Computed values

[r2SCAN] tetragonal Fe3Pd2Pt intermetallic (No. 123): E_form = -0.19 eV atom⁻¹
[r2SCAN+rVV10] tetragonal titanium tin oxide Ti2SnO6 (No. 136): E_form = -2.87 eV atom⁻¹
[r2SCAN] Ta3B (Pmmm): E_form = -0.44 eV atom⁻¹
[r2SCAN] monoclinic Mg3B2N4 (No. 14): E_form = -1.10 eV atom⁻¹
[r2SCAN+U] triclinic NiPtGeO5 (No. 2): E_form = -1.27 eV atom⁻¹
[r2SCAN] NbZnAlSi (Imm2): E_form = -0.31 eV atom⁻¹
[r2SCAN+rVV10] MgMnFeS3 (Pnma): E_form = -1.00 eV atom⁻¹
[r2SCAN] orthorhombic SmRu2Al10 intermetallic (No. 63): E_form = -0.57 eV atom⁻¹
[r2SCAN] MnInSi (P21): E_form = -0.10 eV atom⁻¹
[r2SCAN] tetragonal tantalum beryllium carbide Ta3Be16C10 (No. 123): E_form = -0.26 eV atom⁻¹
[r2SCAN] monoclinic yttrium molybdenum nitride YMo2N5 (No. 5): E_form = -0.76 eV atom⁻¹
[r2SCAN] Mg2ZnSeS2 (Cmc21): E_form = -1.37 eV atom⁻¹
[r2SCAN] tetragonal lanthanum iron nickel silicide La2FeNiSi2 (No. 129): E_form = -0.60 eV atom⁻¹
[r2SCAN+rVV10] orthorhombic YMg2O2(PO4) (No. 36): E_form = -3.11 eV atom⁻¹
[r2SCAN+rVV10] monoclinic iron telluride FeTe4 (No. 14): E_form = 0.02 eV atom⁻¹
[r2SCAN+rVV10] Mn2VTe5 (P1): E_form = -0.48 eV atom⁻¹
[r2SCAN+rVV10] cubic K4LiBi11Fe12O38 (No. 216): E_form = -1.48 eV atom⁻¹
[r2SCAN] monoclinic Fe3C4H6S3 (No. 12): E_form = -0.29 eV atom⁻¹
[r2SCAN+rVV10] orthorhombic zirconium diantimonide (No. 58): E_form = -0.66 eV atom⁻¹
[r2SCAN] orthorhombic strontium nickel oxide Sr8Ni4O15 (No. 47): E_form = -2.26 eV atom⁻¹
[r2SCAN+U+rVV10] CsLiMg3Co8Si16O40F8 (C2/m): E_form = -2.80 eV atom⁻¹
[r2SCAN] HeRb2K2ZrPo4 (I41/acd), no spin: E_form = -0.88 eV atom⁻¹
[r2SCAN] rhombohedral gadolinium oxide (No. 167): E_form = -3.67 eV atom⁻¹; vs expt.: Gd2O3 (Ia-3): formation enthalpy = -1817.1 kJ/mol (298 K)
[r2SCAN] trigonal Tl6Ba6Hf4IrTa7O36 (No. 164): E_form = -2.88 eV atom⁻¹